Calculated properties

Ni2CrS4 (C2/m) by r2SCAN -> enthalpy of formation -0.62 eV/atom
trigonal HfGd2N3 (#164) by r2SCAN -> enthalpy of formation -1.85 eV/atom
triclinic Mn7HgBa16I48 (#2) by r2SCAN+U+rVV10 -> enthalpy of formation -1.65 eV/atom
β-nickel pyroarsenate (#12) by r2SCAN+U -> enthalpy of formation -1.38 eV/atom
monoclinic sodium indium tungstate (#13) by r2SCAN -> enthalpy of formation -2.26 eV/atom
tetragonal AlZnAu2 (#99) by r2SCAN -> enthalpy of formation -0.31 eV/atom
monoclinic VTaCa2O6 (#11) by r2SCAN+U -> enthalpy of formation -3.23 eV/atom
orthorhombic magnesium telluromolybdate (#18) by r2SCAN+rVV10 -> enthalpy of formation -2.05 eV/atom